- TiRuGe2O8 (space group Imm2): r2SCAN hole mass (harmonic mean over directions) 1.766 m_e, largest spin moment on one atom 1.481 μB
- MgAl2Se4 (space group Fd-3m): PBEsol hole mass (harmonic mean over directions) 0.615 m_e, shear modulus (Hill average) 27.23 GPa, Young's modulus (Hill average) 72.17 GPa, elastic constant C11 86.90 GPa, elastic constant C12 59.75 GPa, elastic constant C44 43.26 GPa